Calculated properties

Calculations on Sr2SnGaSi in Pm with PET-MAD-S 1.6 (machine-learned potential) yield a Voigt–Reuss–Hill shear modulus of 29.69 GPa, a Young's modulus (Voigt–Reuss–Hill average) of 71.96 GPa, a Poisson's ratio from the Hill-averaged bulk and shear moduli of 0.212, a longitudinal sound speed in the polycrystalline material of 4.151 km/s, a transverse elastic wave velocity in the polycrystal of 2.509 km/s and a Debye temperature from elastic constants of 273.3 K.
Calculations on β-PbO2 in P42/mnm (+1.5% biaxial strain in the (110) plane, other dimensions held) with r²SCAN+SOC yield an E_strained − E_unstrained of 7.750 meV atom⁻¹ and an average in-plane stress (tensile positive) of 5.642 GPa.